Simulation summary

unmodified RuAl (110) surface, ordered monolayer of the thiol C4H10S (R-SH → RS* + ½ H2, R = butyl), 3.99 × 10¹⁴ molecules/cm², 1 per cell / BEEF-vdW on rev-vdW-DF2 geometries (remark: this kind of calculation missed its lab check; r2SCAN+rVV10's magnetism here may be an artefact; such changes were mostly too negative) / change in work function on coating -1.13 eV